Simulation summary

When CuMg2Zr (I4/mmm) is calculated with r2SCAN, the theoretical band gap is 0.00 eV.

When Ca2N3V (C2/c) is calculated with DD-RSH-CAM, the theoretical band gap is 3.25 eV.